First-principles data

amorphous indium gallium zinc oxide with an atomic ratio of In:Ga:Zn = 2:1:1, O atom (bonded to 1 In and 3 Zn; 3.10 Å from the defect) at interstitial H (charge -1; as a hydroxyl; nearest metals Zn at 2.5 Å, Zn at 2.6 Å, In at 2.6 Å, In at 2.8 Å and Ga at 2.8 Å) | LAK on r2SCAN geometries (remark: such values missed their lab check; a learned potential made the glass; metals trap two of the electrons, and in HSE06 such forms are almost never as stable as charge +1; includes a lasting rearrangement of the glass; the sign means little, as η is near 1) | ¹⁷O quadrupolar coupling constant C_Q: 1.35 MHz
amorphous InGaZnO4, O atom (bonded to 3 In at 2.08 to 2.14 Å), defect-free, quenched sample 2 | r2SCAN with semicore states (remark: such values missed their lab check; a learned potential made the glass) | ¹⁷O quadrupolar coupling constant C_Q: 4.91 MHz